We ran r²SCAN with half a core hole on an O atom (neighbours In at 2.09 Å (which has 5 O), In at 2.21 Å (6 O), In at 2.22 Å (6 O), In at 2.45 Å (6 O)) in amorphous InGaZnO4 of low density (5.53 g/cm³) (defect-free, quenched sample 2, 1 eV broadening, energy scale calibrated to ZnO's measured peak) (remark: not checked against measurements; a learned potential made the glass) and found that its peak absorption cross section at the oxygen K edge (1st peak out of 2) is 1.00 Mb and its O K-edge absorption cross section at the 2nd of 2 peaks is 0.93 Mb.